We ran r2SCAN on orthorhombic ScPt<sub>2</sub>Si (space group Cmcm, #63) and found that its theoretical density is 12.11 g/cm³, its energy above the convex hull of competing phases is -4 meV atom⁻¹, its cohesive energy of the solid is 6.23 eV per atom and its density of states at the Fermi level is 0.25 per eV per atom.
We ran strained cells' stresses (r2SCAN+rVV10) on rhombohedral Pb<sub>4</sub>SnTeS<sub>4</sub> (space group R3m, #160) and found that its longitudinal modulus M passed to AMSET is 97 GPa.
When orthorhombic SrAg<sub>2</sub>SnS<sub>4</sub> (space group I222, #23) is calculated with r2SCAN, the ΔE<sub>f</sub> is -0.87 eV per atom.
We ran Boltzmann equation in r2SCAN+U on triclinic MgV<sub>4</sub>O<sub>10</sub> (space group P-1, #2) (remark: without scattering by spins) and found that its κ<sub>L</sub>,max/κ<sub>L</sub>,min at 300 K from the r²SCAN+U phonon BTE is 1.52, its minimum over directions of the lattice thermal conductivity κ<sub>l</sub> at 300 K from Boltzmann transport using r2SCAN with a Hubbard U correction is 6.98 W/m·K and its isotropically averaged lattice contribution to the thermal conductivity at 300 K (DFT+U, r2SCAN functional) is 9.01 W/m·K.